Task: estimate the HSE06 hybrid DFT result for orthorhombic BeScAlO4 (space group Pnma).
Answer: calculated bandgap 6.71 eV

Q: What does r²SCAN+rVV10 give for trigonal KGd3S4F2 (space group P-3m1)?
A: The theoretical density is 5.01 g/cm^3, the ΔE vs. competing phases is 52 meV per atom and the crystal binding energy relative to isolated atoms is 5.61 eV atom⁻¹.

Task: estimate the r²SCAN+U result for monoclinic Sc7IrMo8O32 (space group P2).
Answer: maximum atomic magnetic moment μ_max 0.53 μ_B, magnetization 0.00 T and E(lowest non-FM order) − E(FM) -3 meV per magnetic atom

Task: estimate the r2SCAN meta-GGA result for the cubic Dy3SbO6 (211) surface (space group I2_13).
Answer: E_surf 1.10 J m⁻²

Q: What does r2SCAN meta-GGA give for orthorhombic YCo4Si (space group Cmmm)?
A: The theoretical density is 7.00 g/cm^3, the ΔE vs. competing phases is 83 meV per atom, the crystal binding energy relative to isolated atoms is 4.90 eV atom⁻¹ and the density of states at the Fermi energy is 0.65 per eV per atom.

Task: estimate the r2SCAN meta-GGA result for U3Ni3Bi4 (space group I-43d).
Answer: average volume per atom 22.5 Å³/atom

Q: What does r²SCAN+rVV10 give for triclinic AuGaF8 (space group P-1)?
A: The B_0 is 26 GPa.

Task: estimate the the study of a defect (r²SCAN, against HSE06's band edges) result for interstitial H in AgCuBeSiTe4 (space group I-4).
Answer: defect formation energy (DFE) with E_F at the center of the band gap, under defect-favoring growth conditions 1.69 eV

Q: What does HSE06 hybrid DFT give for cubic Ge15Si8 (space group Pm-3n)?
A: The calculated smallest direct band-gap energy E_g,dir is 2.20 eV and the calculated energy gap including spin-orbit interaction is 2.18 eV.

Task: estimate the r2SCAN meta-GGA result for trigonal AgPH2 (space group P3_121).
Answer: theoretical density 3.54 g/cm^3, ΔE vs. competing phases 69 meV per atom and crystal binding energy relative to isolated atoms 2.69 eV atom⁻¹

Task: estimate the HSE06 hybrid DFT result for Ge2SiO6 (space group Ibam).
Answer: net spin moment 0.00 Bohr magnetons per atom

Task: estimate the r2SCAN meta-GGA result for the monoclinic La2AlRuO6 (001) surface (space group P2_1/c).
Answer: E_surf 1.39 J m⁻²

Task: estimate the the study of adsorption in HSE06 (starting from r²SCAN's structures) result for the 3R-ZrCl2 (11-20) surface (slab: large).
Answer: DFT-HSE06 adsorption energy of atomic hydrogen -0.86 eV

Q: What does HSE06 hybrid DFT give for tetragonal LiCuGaAlS4 (space group I-4)?
A: The calculated bandgap is 3.50 eV.

Q: What does r2SCAN meta-GGA give for Zn2Ti5N4 (space group P-3m1)?
A: The ⟨γ⟩_Wulff is 1.43 J m⁻², the largest {hkl} Wulff area fraction is 65 %, the flatness of the equilibrium crystal shape is 1.27, the elongation ratio of the Wulff shape is 1, the equilibrium morphology sphericity is 0.85 and the formation energy of a 5 nm nanoparticle is -1.344 eV atom⁻¹.

Task: estimate the r2SCAN meta-GGA result for the orthorhombic LaYAl2O6 (001) surface (space group Pmn2_1).
Answer: E_surf 1.67 J m⁻²

Task: estimate the r2SCAN meta-GGA result for Y2HfS5 (space group Pbam).
Answer: net spin moment 0.00 Bohr magnetons per atom

Task: estimate the r2SCAN meta-GGA result for monoclinic SrPt4P6 (space group P2_1/c).
Answer: formation energy of the most stable exchange antisite pair 3.90 eV

Task: estimate the HSE06 hybrid DFT result for cubic In3AsTe3 (space group I-43m).
Answer: calculated smallest direct band-gap energy E_g,dir 1.33 eV

Task: estimate the r²SCAN+rVV10 result for monoclinic NdY3S6 (space group P2_1/m) (remark: 4f moments left out).
Answer: net spin moment 0.00 Bohr magnetons per atom

Task: estimate the r2SCAN meta-GGA result for hexagonal Ni2GaSi (space group P-6m2).
Answer: ΔH_f -0.45 eV atom⁻¹

Q: What does r2SCAN meta-GGA give for the monoclinic YRhMoO6 (031) surface (space group P2_1/c)?
A: The adsorption energy (E_ad) of an intact H2O molecule with the exchange-correlation functional employed is -1.55 eV.

Task: estimate the r2SCAN meta-GGA result for the trigonal TiFeOs2Al2 (01-12) surface (space group P-3m1).
Answer: E_surf 2.45 J m⁻²

Task: estimate the r²SCAN+rVV10 result for the (10-1) surface of Ba4Sb2Te (space group Cc) (remark: perhaps lowered by a distortion).
Answer: E_surf 0.63 J m⁻²

Q: What does r2SCAN meta-GGA give for Ti9C6Bi2 (space group Cm)?
A: The average volume per atom is 14.1 Å³/atom.

Q: What does r²SCAN+rVV10 give for orthorhombic ZrBi2 (space group Pnma)?
A: The net spin moment is 0.00 Bohr magnetons per atom.

Q: What does DFT-LDA give for cubic MgZrCu4 (space group F-43m)?
A: The ΔH_f is -0.17 eV atom⁻¹.

Task: estimate the r2SCAN meta-GGA result for the cubic RbMoO3 (211) surface (space group Pm-3m) (remark: on (211), next to Mo, O and Rb).
Answer: r²SCAN co-adsorption energy of adjacent H2 fragments 0.38 eV

Task: estimate the r2SCAN meta-GGA result for tetragonal CaY2MgAl2Hf2O12 (space group I-42d).
Answer: net spin moment 0.00 Bohr magnetons per atom

Task: estimate the r2SCAN meta-GGA result for the trigonal MnNi2Pt3 (20-21) surface (space group P-3m1).
Answer: work function 4.97 eV

Q: What does r2SCAN meta-GGA give for the monoclinic Li6AgPb8Cl24 (100) surface (space group C2)?
A: The valence band maximum below the vacuum level is 6.72 eV.

Task: estimate the r2SCAN meta-GGA result for Ta9S5 (space group P4/nmm).
Answer: net spin moment 0.00 Bohr magnetons per atom